Within PBEsol+SOC, RhNi4 (I4/m, no. 87) is found to have a net magnetic moment of 0.68 μB/atom.
ScTa2Ga4 (I4/mmm, no. 139) was studied in MACE-MPA-0 (machine-learned potential), where its formation energy equals -0.35 eV/atom.